Computed values

compound & space group & method & result & experiment \\
\hline
KYThTe4 & P21/m & DFT-HSE06 & computed direct band gap 2.04 eV & - \\
ArK₂Te & #225 & DFT-HSE06 & computed direct band gap 3.46 eV & - \\
MnNa₂H₂O & #14 & DFT-HSE06 & computed direct band gap 3.21 eV & - \\
(C₂Cl₆)(Cl₂)₂(NH₃)₂ & #164 & r²SCAN+D4 & computed direct band gap 3.20 eV & - \\
BeCsF₃ & #221 & r²SCAN0 & computed direct band gap 9.02 eV; ρ 5.27 g/cm^3; decomposition energy ΔE_d (compound minus competing phases) 671 meV/atom & - \\
Cu₂K₂Te₅ & #63 & DFT-HSE06 & computed direct band gap 0.44 eV & - \\
Hf₂LuNaO₄F₄ & #121 & DFT-HSE06 & computed direct band gap 6.97 eV & - \\
B₅C₂N₅ & #38 & r²SCANh & computed direct band gap 2.46 eV; ρ 2.19 g/cm^3 & - \\
β-CuRbC₂ & - & DFT-HSE06 & computed direct band gap 3.26 eV; ρ 2.80 g/cm^3; decomposition energy ΔE_d (compound minus competing phases) 290 meV/atom & - \\
HfCaO₃ & #148 & r²SCANh & computed direct band gap 6.58 eV; ρ 6.59 g/cm^3; decomposition energy ΔE_d (compound minus competing phases) 31 meV/atom & - \\
Co₃Li₄O₇ & #8 & r²SCAN+U & computed direct band gap 0.87 eV & - \\
Sc₂O₆S & #15 & DFT-HSE06 & computed direct band gap 5.75 eV & - \\
o-HfO₂ & #29 & r²SCANh & computed direct band gap 6.10 eV; ρ 10.52 g/cm^3 & HfO2 (phase not stated): smallest direct gap = 5.9 eV; HfO2 (tetragonal, P42/nmc): density = 10010 kg/m³ \\
Mg₂LiF₅ & #9 & DFT-HSE06 & computed direct band gap 9.71 eV & - \\
CuKBr₃ & #14 & r²SCAN+rVV10 & computed direct band gap 0.93 eV & - \\
alpha-CsCl & - & r²SCAN0 & computed direct band gap 7.72 eV; ρ 3.98 g/cm^3; decomposition energy ΔE_d (compound minus competing phases) -333 meV/atom & band gap = 8.3 eV (CsCl type, mostly low-temperature values), density = 3.988 g/cm³ (CsCl type) \\
WLi₂O₄ & #146 & DFT-PBE & computed direct band gap 5.06 eV & - \\
MgO₂H₂ & #33 & r²SCAN+rVV10 & computed direct band gap 5.12 eV & - \\
ordered Cs₀.₇₅K₀.₂₅O & #6 & DFT-r2SCAN & computed direct band gap 2.16 eV & - \\
CuCs₂As & #63 & DFT-HSE06 & computed direct band gap 1.77 eV & - \\
Nb₂Mn₃Ca₂O₁₂ & #146 & DFT-r2SCAN & computed direct band gap 1.68 eV & - \\
SnHgCs₂ & #67 & DFT-HSE06 & computed direct band gap 0.68 eV & - \\
cubic perovskite NiAgF₃ & - & DFT-HSE06 & computed direct band gap 3.74 eV; ρ 5.89 g/cm^3 & - \\
Ge2Si7Cl & R-3m & DFT-HSE06 & computed direct band gap 1.91 eV & - \\